DFT results

[r2SCAN+rVV10] clean Ge(111)-(2×2) adatom reconstruction, reaction GaCl3(g) → GaCl2* + Cl* (dissociative adsorption; GaCl2 goes to the Ge rest atom and Cl to the Ge adatom) at an adatom and the nearest rest atom (bare Ge and bare Ge), 1.66 nm² cell: Ga-Ge bond length of the newly formed bond in the product = 2.40 Å, Cl-Ge bond length of the newly formed bond in the product = 2.19 Å